DFT results

* the gas-phase reaction BiMe2(NCO) → BiMe2 + NCO: a collision-limit estimate on ωB97M(2)//PBE0-D3(BJ) (remark: not checked against measurements) log10 of the upper limit to the high-pressure-limit rate constant (s⁻¹) at 200 °C -17.0, log10 of the upper limit to the high-pressure-limit rate constant (s⁻¹) at 300 °C -10.9, log10 of the upper limit to the high-pressure-limit rate constant (s⁻¹) at 400 °C -6.6
* solid Ni(C12H28NP2Se2)2 (C12H28NP2Se2 has SMILES CC(C)P(=[Se])(N=P([Se-])(C(C)C)C(C)C)C(C)C), molecular crystal, space group P-1, 2 formula units per primitive cell: r²SCAN+rVV10//rev-vdW-DF2 (remark: the same calculation in rev-vdW-DF2 missed its lab check on differences between like compounds) E_sub (no ZPE or thermal corrections) 220.0 kJ/mol, sublimation enthalpy at 298 K from the static energy with a −2RT correction 215.0 kJ/mol
* IrH(PF3)4 adsorbed on Si-terminated IrSi(011) (axes b < a < c) precovered with 5.1 Cl per nm², 1.57 nm² cell: RPBE//rev-vdW-DF2 (remark: the same calculation in rev-vdW-DF2 missed its lab check on clean surfaces; it binds differently on the clean surface) ΔE_ads relative to the clean surface (positive = weaker adsorption) -0.35 eV
* the reaction CHC* → C2* + H* on Cu(111): rev-vdW-DF2 (remark: not checked against measurements) reaction energy with each species adsorbed separately 0.56 eV